At the LAK + Landauer transport level, F at the (10-13)[1-210] symmetric tilt grain boundary in hcp Ru (substituting for Ru, 1.5 solute atoms per nm²) (remark: the same calculation in r2SCAN missed its lab check on pure metals' clean boundaries; may not be converged) shows a specific resistance added to the clean boundary's of 0.103 fΩ m², a specific resistance of 0.421 fΩ m², a mean electron reflection probability of 42.8 % and a Landauer conductance per area of 1.015 ×10¹⁵ S/m².

According to PBEsol + Landauer transport, F at the Σ11 (332) symmetric tilt boundary about [1-10] in fcc Cu (substituting for Cu, 0.83 solute atoms per nm²) (remark: the same calculation in r2SCAN missed its lab check on pure metals' clean boundaries; may not be converged) has a specific resistance added to the clean boundary's of 0.088 fΩ m², a specific resistance of 0.270 fΩ m², a mean electron reflection probability of 23.3 % and a Landauer conductance per area of 0.8610 ×10¹⁵ S/m².

At the r²SCAN + Landauer transport level, F at the Σ9 symmetric tilt GB in fcc Ir with boundary plane (114) and tilt axis [1-10] (substituting for Ir, 3.19 solute atoms per nm²) (remark: this method missed its lab check on pure metals' clean boundaries; a lower structure may exist; may not be converged) shows a specific resistance added to the clean boundary's of 0.179 fΩ m², a specific resistance of 0.729 fΩ m², a mean electron reflection probability of 59.9 % and a Landauer conductance per area of 0.8220 ×10¹⁵ S/m².

At the r²SCAN + Landauer transport level, tungsten replacing aluminum at a Σ5 (210)[001] symmetrical tilt boundary in CsCl-structured NiAl (5.45 solute atoms per nm²) (remark: this method missed its lab check on pure metals' clean boundaries; may not be converged) shows a specific resistance added to the clean boundary's of 0.73 fΩ m², a specific resistance of 1.55 fΩ m², a mean electron reflection probability of 61.1 % and a Landauer conductance per area of 0.3953 ×10¹⁵ S/m².

At the r²SCAN + Landauer transport level, Mo at the Σ3 (111)[1-10] symmetric tilt grain boundary in bcc W (substituting for W, 1.44 solute atoms per nm²) (remark: this method missed its lab check on pure metals' clean boundaries; may not be converged) shows a specific resistance added to the clean boundary's of 0 fΩ m², a specific resistance of 1.47 fΩ m², a mean electron reflection probability of 55.4 % and a Landauer conductance per area of 0.3768 ×10¹⁵ S/m².

At the LAK + Landauer transport level, Mo substituting for Al at the Σ3 (111)[1-10] symmetric tilt grain boundary in CsCl-type RuAl (1.62 solute atoms per nm²) (remark: the same calculation in r2SCAN missed its lab check on pure metals' clean boundaries; the solute hardly binds there; the solute's site lies off the boundary plane; may not be converged) shows a specific resistance added to the clean boundary's of -0.060 fΩ m², a specific resistance of 1.46 fΩ m², a mean electron reflection probability of 67.0 % and a Landauer conductance per area of 0.4574 ×10¹⁵ S/m².